Computed values

compound, system, functional, remark, O K-edge absorption cross section at the 1st of 3 peaks [Mb], O K-edge XAS peak cross-section (peak 2 of 3) [Mb], oxygen K-edge X-ray absorption cross section at peak 3 of 3 [Mb]
amorphous InGaZnO4 quenched at 270 K/ps, "O atom (neighbours Zn at 2.06 Å (which has 5 O), In at 2.10 Å (5 O), In at 2.14 Å (6 O), In at 2.30 Å (7 O)), defect-free, quenched sample 4, 1 eV broadening, energy scale calibrated to ZnO's measured peak", LAK with a full core hole on r2SCAN geometries, not checked against measurements; a learned potential made the glass, 0.97, 0.73, 0.74